formation of [Ta(C2H3O2)(OH)4(H2O)] and H2O from [TaO(OH)3(H2O)2] and C2H4O2 in aqueous solution, ligand, in any protonation state: acetate | r2SCAN-D4/SMD//B3LYP-D4 with 12 explicit outer waters (remark: not checked against measurements, and ωB97M-V/SMD's mean absolute error on binding constants is 1.8 log units) | log K at 25 °C: 2.5
reaction [Si(C6H4O2)2(OH)2]²⁻ + C6H6O2 ⇌ [Si(C6H4O2)3]²⁻ + 2 H2O in aqueous solution, ligand, in any protonation state: catecholate | r2SCAN-D4/SMD//B3LYP-D4 with 12 explicit outer waters (remark: not checked against measurements, and ωB97M-V/SMD's mean absolute error on binding constants is 1.8 log units) | log K at 25 °C: 8.2